CoAgSnGe2 [P3121] | DFT (r2SCAN) | density: 8.07 g/cm³ | energy above competing phases: 198 meV/atom | cohesive energy: 3.57 eV/atom | states at Fermi level: 0.44 per eV per atom
rhombohedral HfTi2N4 [R-3m] | DFT (r2SCAN) | density: 6.63 g/cm³ | energy above competing phases: 50 meV/atom | cohesive energy: 6.69 eV/atom
orthorhombic RbAgFeF6 [Pnma] | r2SCAN+U | density: 4.35 g/cm³ | energy above competing phases: 5 meV/atom
monoclinic SrAu5Al2As [P21/m] | DFT (r2SCAN) | density: 11.09 g/cm³ | energy above competing phases: 44 meV/atom | cohesive energy: 3.74 eV/atom | states at Fermi level: 0.21 per eV per atom